Computed values

Ti₆NbAl₅ [P2/m, No. 10] was studied in AM05, where its density of states within about 0.4 eV of the Fermi energy equals 0.852 states/eV per atom.
WTiCrC3 [P-6m2] (P-6m2 order with 14% unlike pairs) was studied in optB86b-vdW, where its density of states within about 0.4 eV of the Fermi energy equals 0.534 states/eV per atom, its spin polarisation in the vicinity of the Fermi level equals 10.72 % and its highest spin moment of any atom equals 0.311 μ_B.
Nb₃Co₈Pt [P3m1, No. 156] (pressurized to 9 GPa) was studied in DFT (PBEsol), where its density of states within about 0.4 eV of the Fermi energy equals 1.265 states/eV per atom, its spin polarisation in the vicinity of the Fermi level equals -5.37 % and its highest spin moment of any atom equals 0.539 μ_B.
Within DFT (r2SCAN), Mo₂CrRuN₄ [P3̄m1, No. 164] (18% unlike-species pairs, P3̄m1 ordering) is found to have a density of states within about 0.4 eV of the Fermi energy of 0.676 states/eV per atom.
Within WC, Ba3SrFe2Se9 [P3m1] (at 1.5 GPa) (remark: not the ground state) is found to have a density of states within about 0.4 eV of the Fermi energy of 0.741 states/eV per atom and a highest spin moment of any atom of 2.801 μ_B.
Within DFT (r2SCAN), La4IrO7 [C2/m] (at 8 GPa) is found to have a density of states within about 0.4 eV of the Fermi energy of 0.203 states/eV per atom.
ScHf₃C₂Te₂ [P6̄m2, No. 187] was studied in MS2, where its density of states within about 0.4 eV of the Fermi energy equals 0.318 states/eV per atom.
Pd₅Cu₃ [C2/m, No. 12] was studied in rev-vdW-DF2, where its density of states within about 0.4 eV of the Fermi energy equals 1.250 states/eV per atom.